Calculated properties

1. B2 Ba2 Mg1 O6 (space group #166), boron vacancy: r2SCAN with HSE06 band edges (remark: further charges may be stable) emission width at 300 K (electron capture at charge -2) 0.61 eV
2. silicon carbide (space group #156), vanadium substitutional on silicon, 1b site (1/3, 2/3, 0.6), under the growth conditions most favorable for the defect: r2SCAN with HSE06 band edges formation energy with Fermi level at valence band top (charge +1) 1.23 eV, formation energy with Fermi level at valence band top (charge 0) 2.75 eV, formation energy with Fermi level at valence band top (charge -1) 5.04 eV